Mg5NbO6 in C2/m was studied in HISS (remark: doubtful: a missing or small moment may come from starting with too little spin, or none), where its calculated band gap equals 0.00 eV.